First-principles data

With mBJ, we obtain for the point defect V$_\text{Zn}^{0}$ in orthorhombic Mg$_3$ZnS$_4$ (No. 65) (32-atom supercell) a largest single-site spin moment (m$_{max}$) of 0.223 Bohr magnetons.
With PBEsol, we obtain for the point defect V$_\text{Ti}^{0}$ (site 1 of 2) in rhombohedral CuFeTi$_2$O$_6$ (No. 146) (40-atom supercell) a largest single-site spin moment (m$_{max}$) of 3.600 Bohr magnetons.
With rev-vdW-DF2, we obtain for a 2D slab of monoclinic FeCoP$_2$S$_6$ (No. 5) (layer count 2) a largest single-site spin moment (m$_{max}$) of 3.044 Bohr magnetons.
With HSE06, we obtain for the point defect V$_\text{Si}^{0}$ (next to 2 Ge and 2 Si) in monoclinic SiGe (No. 8) (36-atom supercell) a largest single-site spin moment (m$_{max}$) of 0.152 Bohr magnetons.